At the DFT-LDA level, GaScN2 in P-3m1 (remark: doubtful) shows a harmonic average of the effective mass of holes over crystal directions of 0.352 m_e.

At the r²SCAN level, layered LiNbO2 (-3.6% uniaxial deformation along [11-20], cell otherwise fixed) shows a harmonic average of the effective mass of holes over crystal directions of 0.717 m_e, an E_strain of 19.55 meV per atom and a uniaxial normal stress (compression negative) of -18.44 GPa.

According to BEEF-vdW, HP1-S2Si in P21/c, No. 14 has a harmonic average of the effective mass of holes over crystal directions of 1.977 m_e.

According to rVV10, C2H8N4O3 in P21/c, No. 14 (remark: doubtful) has a harmonic average of the effective mass of holes over crystal directions of 4.751 m_e.

At the GGA-PBEsol level, intermetallic HfZr2Pt4Bi4 in Aem2, No. 39 (remark: doubtful: the gap is so narrow that the bands may be inverted) shows a harmonic average of the effective mass of holes over crystal directions of 0.362 m_e.

According to mBJ, strontium scandium tantalum oxide (Sr2ScTaO6) in P4/mmm, No. 123 (remark: doubtful) has a harmonic average of the effective mass of holes over crystal directions of 1.691 m_e.

At the r²SCAN level, yttrium sulfide (YS2) in C2/m, No. 12 shows a harmonic average of the effective mass of holes over crystal directions of 0.946 m_e, a GH of 32.95 GPa, a Hill-averaged Young's modulus of 86.37 GPa, a ν (Hill average) of 0.311 and a vL (polycrystal) of 5.704 km/s.

According to rev-vdW-DF2, copper niobium vanadium oxide (Cu2NbVO6) in R3, No. 146 (remark: doubtful) has a harmonic average of the effective mass of holes over crystal directions of 3.159 m_e.

At the mBJ level, magnesium cadmium zinc oxide (MgCdZn2O4) in R3m, No. 160 shows a harmonic average of the effective mass of holes over crystal directions of 1.216 m_e.

According to GGA-PBEsol, lithium silver carbide (LiAgC2) in P-6m2, No. 187 (biaxially strained by +1.5% in the (0001) plane) has a harmonic average of the effective mass of holes over crystal directions of 1.324 m_e, an E_strain of 0.244 meV per atom and an average of the two in-plane principal stresses (tension taken as positive) of 0.785 GPa.

At the r²SCAN level, sodium bismuth titanium oxide (NaBiTi2O6) in R3, No. 146 shows a harmonic average of the effective mass of holes over crystal directions of 2.341 m_e.

At the AK13 level, C5H3I2N in Fmm2, No. 42 shows a harmonic average of the effective mass of holes over crystal directions of 1.775 m_e.

At the BEEF-vdW level, Au2HgS3SeSi in Cm, No. 8 (lattice parameters set to Ag2HgSiS3Se values) (remark: doubtful: the gap is so narrow that the bands may be inverted) shows a harmonic average of the effective mass of holes over crystal directions of 0.461 m_e.

According to AM05, β-Ge3N4 in P63/m (remark: doubtful) has a harmonic average of the effective mass of holes over crystal directions of 5.703 m_e.

At the r²SCAN+D3(BJ) level, rhombohedral S (pressure: 0.5 GPa) shows a harmonic average of the effective mass of holes over crystal directions of 2.216 m_e.

At the GGA-PBEsol level, AuAlSiSe4 in I-4 shows a harmonic average of the effective mass of holes over crystal directions of 1.097 m_e, a GH of 22.89 GPa, a Hill-averaged Young's modulus of 58.24 GPa, a C11 of 60.83 GPa and a C12 of 30.83 GPa.

According to r²SCAN, lead mercury sulfide (Pb3HgS4) in P-43m, No. 215 (remark: doubtful: the gap is so narrow that the bands may be inverted) has a harmonic average of the effective mass of holes over crystal directions of 0.825 m_e.

According to PBEsol+D3(BJ), Bi2Cl8Mg3S2 in C2/m, No. 12 (remark: doubtful) has a harmonic average of the effective mass of holes over crystal directions of 1.991 m_e.

At the r²SCAN level, Hg2PbSeTe2 in P3m1, No. 156 (remark: doubtful: the gap is so narrow that the bands may be inverted) shows a harmonic average of the effective mass of holes over crystal directions of 0.410 m_e.

According to rev-vdW-DF2, Al4Ga4S4SeTe3 in P3m1, No. 156 (-4.5% uniaxial deformation along [11-20], cell otherwise fixed) (remark: doubtful) has a harmonic average of the effective mass of holes over crystal directions of 0.260 m_e.

At the r²SCAN+D3(BJ) level, Nb2Se5 in Pmmn shows a harmonic average of the effective mass of holes over crystal directions of 0.826 m_e.

At the r²SCAN level, scandium indium nitride (Sc4In3N7) in I4/mmm, No. 139 (biaxially strained by -0.5% in the (001) plane) shows a harmonic average of the effective mass of holes over crystal directions of 0.498 m_e, an E_strain of 0.803 meV per atom and an average of the two in-plane principal stresses (tension taken as positive) of -1.896 GPa.

According to HSE, Cs6F2O8STe in F-43m, No. 216 (biaxially strained by +1.5% in the (111) plane) (remark: doubtful) has a harmonic average of the effective mass of holes over crystal directions of 4.534 m_e.

According to GGA-PBEsol, Mg3HgTeSe3 in Imm2 has a harmonic average of the effective mass of holes over crystal directions of 0.298 m_e and an energy relative to the R3m ordering of 2.757 meV per atom.

According to r²SCAN, GaAl4B3N8 in P3m1 has a harmonic average of the effective mass of holes over crystal directions of 0.533 m_e.

According to r²SCAN, magnesium copper titanium oxide (MgCu2TiO4) in I-4, No. 82 has a harmonic average of the effective mass of holes over crystal directions of 3.644 m_e.

According to GGA-PBEsol, BaO3Si in R-3m, No. 166 (biaxially strained by -0.75% in the (0001) plane) has a harmonic average of the effective mass of holes over crystal directions of 1.897 m_e, an E_strain of 1.754 meV per atom and an average of the two in-plane principal stresses (tension taken as positive) of -2.810 GPa.

Measurements on PbTe (halite, Fm-3m) find a hole mass of 0.14 m_e (density-of-states). At the vdW-DF-C09 level, lead telluride (PbTe) in Cmcm, No. 63 shows a harmonic average of the effective mass of holes over crystal directions of 0.169 m_e.

At the r²SCAN+D3(BJ) level, O2SSeTe2 in Pm, No. 6 (+2% biaxial strain parallel to (001), zero out-of-plane strain) shows a harmonic average of the effective mass of holes over crystal directions of 0.793 m_e, a median optical transition energy E_med of 4.143 eV, an E_strain of 4.616 meV per atom and an average of the two in-plane principal stresses (tension taken as positive) of 1.949 GPa.

According to r²SCAN, Al3CuP2S2 in P-4m2, No. 115 has a harmonic average of the effective mass of holes over crystal directions of 0.816 m_e, a GH of 43.44 GPa, a Hill-averaged Young's modulus of 112.1 GPa, a C11 of 163.3 GPa and a C12 of 39.03 GPa.

According to GGA-PBEsol, hafnium molybdenum tungsten oxide (Hf2MoWO10) in Pm, No. 6 (+1% biaxial strain parallel to (001), zero out-of-plane strain) (remark: doubtful) has a harmonic average of the effective mass of holes over crystal directions of 2.590 m_e.

At the r²SCAN level, sodium manganese bismuth oxide (Na3Mn2BiO6) in C2, No. 5 (biaxially strained by +1.5% in the (001) plane) (remark: doubtful) shows a harmonic average of the effective mass of holes over crystal directions of 1.953 m_e.